{"formula": "YTlGeBr6", "sg": "P312", "case": "neutral Br interstitial, 27-atom cell", "xc": "HISS", "calculated largest eigenvalue gap in the neighborhood of the Fermi level [eV]": 2.919, "calculated energy of the lowest unoccupied state relative to the highest occupied state [eV]": 0.868, "M_tot per cell [μ_B]": 1, "largest local magnetic moment (spin contribution) [μ_B]": 0.240}
{"formula": "hexagonal Au2YMg", "sg": "P63/mmc", "case": "manganese replacing magnesium, 1 of 8 replaced", "xc": "HSE06", "D(E) averaged from about 0.4 eV below to about 0.4 eV above EF [states/eV per atom]": 0.452, "spin polarization P close to the Fermi level [%]": 0.58, "M_tot per cell [μ_B]": 4.134, "largest local magnetic moment (spin contribution) [μ_B]": 4.586}
{"formula": "Hf2WTiO8", "sg": "Imm2", "case": "(100) surface, 10.0 Å film", "xc": "HSE06", "remark": "doubtful", "CBM depth below vacuum [eV]": 4.2}
{"formula": "tetragonal Li2MgSiS4", "sg": "I-42m", "xc": "PBEsol", "remark": "doubtful", "electron effective mass m* [m_e]": 0.53}